Simulation summary

The vacancy–F complex (V_O–F_O) in α-quartz silicon(IV) oxide (net spin 1 μB at charge 0 and 0 μB at charge -1, in a metastable form at charge 0) was studied in HISS (remark: it has rearranged away from the named sites), where its generalised configuration coordinate offset ΔQ between the 0 and -1 charge states equals 7.69 amu^½ Å and its ΔR_max between charge states 0 and -1 equals 0.77 Å.
A vacancy of C next to interstitial H in 4H-SiC in P63mc (on the quasi-cubic site of C, net spin 0 μB at charge +1 and 1 μB at charge 0) was studied in r2SCAN, where its generalised configuration coordinate offset ΔQ between the +1 and 0 charge states equals 1.12 amu^½ Å and its ΔR_max between charge states +1 and 0 equals 0.11 Å.
The C–Zn complex (C_i–Zn_Si) in diamond cubic elemental silicon in Fd-3m, No. 227 (net spin 0 μB at charge 0 and 1 μB at charge -1, in a metastable form at charge -1) was studied in r2SCAN (remark: it has rearranged away from the named sites; the same atoms are lower as another defect; one charge would lose its carrier to a band), where its generalised configuration coordinate offset ΔQ between the 0 and -1 charge states equals 2.63 amu^½ Å and its ΔR_max between charge states 0 and -1 equals 0.27 Å.
Within DD-r²SCAN, the vacancy–Sn complex (V_As–Sn_Ga) in cubic gallium monoarsenide (net spin 0 μB at charge +2 and 1 μB at charge +1) (remark: one charge is never the lowest (negative U)) is found to have a generalised configuration coordinate offset ΔQ between the +2 and +1 charge states of 5.22 amu^½ Å and a ΔR_max between charge states +2 and +1 of 0.57 Å.
Within r2SCAN, a P dopant on an O site in wurtzite zinc monoxide (net spin 0 μB at charge +7 and 1 μB at charge +6) (remark: it has rearranged away from the named sites; the same atoms are lower as another defect; an unsure charge correction; one charge would lose its carrier to a band) is found to have a generalised configuration coordinate offset ΔQ between the +7 and +6 charge states of 9.27 amu^½ Å and a ΔR_max between charge states +7 and +6 of 0.75 Å.
Within HISS, a vanadium dopant on a Ti site in rutile titanium(IV) oxide (net spin 0 μB at charge +1 and 1 μB at charge 0) (remark: depends on the cell's size) is found to have a generalised configuration coordinate offset ΔQ between the +1 and 0 charge states of 3.24 amu^½ Å and a ΔR_max between charge states +1 and 0 of 0.18 Å.
A Sb dopant on an Y site in C-type yttrium sesquioxide (on the Y site with 6 O neighbours at a mean 2.28 Å, net spin 1 μB at charge -1 and 0 μB at charge -2) was studied in HSE06 (remark: one charge is never the lowest (negative U)), where its generalised configuration coordinate offset ΔQ between the -1 and -2 charge states equals 3.35 amu^½ Å and its ΔR_max between charge states -1 and -2 equals 0.25 Å.
an O vacancy near the interface of HfO2/SiO2 on Si(001) (model 2) (1.0 Å into the amorphous SiO2 from interface 3, the second interface of SiO2 with HfO2, at a site bonded to 2 Si) was studied in HSE06 (remark: one site in one model; one charge is only metastable; this method missed its lab check; includes rebonding), where its mass-weighted structural difference between the equilibrium geometries in charge states +1 and 0 equals 24.8 amu^½ Å.
Li on Ga's site next to Sc on Ga's site in wurtzite GaN in P63mc (net spin 3 μB at charge +1 and 2 μB at charge 0) was studied in DD-r²SCAN (remark: the same atoms are lower as another defect; the spin is unsure), where its generalised configuration coordinate offset ΔQ between the +1 and 0 charge states equals 1.89 amu^½ Å and its ΔR_max between charge states +1 and 0 equals 0.16 Å.
The H–Si complex (H_i–Si_N) in β-trisilicon tetranitride (on the N site with 3 Si neighbours at a mean 1.74 Å, net spin 0 μB at charge +2 and 1 μB at charge +1, in a metastable form at charge +2) was studied in r2SCAN (remark: one charge is never the lowest (negative U); the pair isn't bound at some charges), where its generalised configuration coordinate offset ΔQ between the +2 and +1 charge states equals 2.81 amu^½ Å and its ΔR_max between charge states +2 and +1 equals 0.35 Å.